DFT results

Within MS1, ZnWN2 in P63mc is found to have a mean density of states in a window of roughly ±0.4 eV centred on EF of 0.048 states/eV per atom.